Calculated properties

| crystal | symmetry | method | resistivity times mean free path along worst axis [×10⁻¹⁶ Ω m²] |
|---|---|---|---|
| Nb5Ge | Cmmm | DFT-r2SCAN | 18.0 |
| Pd5Cu6Au | Immm | DFT-r2SCAN | 13.4 |
| Zr2Co2Al | Cmmm | DFT-r2SCAN | 57.2 |
| La2Ni4ZnSb3 | P-4m2 | DFT-r2SCAN | 32.3 |